Simulation summary

When Cs2TeI2Cl4 (C2/m) is calculated with r2SCAN+rVV10, the lowest optical phonon frequency ω_opt(Γ) is 28 cm⁻¹ and the maximum zone-center phonon frequency with LO-TO splitting is 270 cm⁻¹.
We ran r2SCAN+rVV10 on thortveitite-type Sc2Si2O7 and found that its lowest optical phonon frequency ω_opt(Γ) is 137 cm⁻¹ and its maximum zone-center phonon frequency with LO-TO splitting is 1230 cm⁻¹.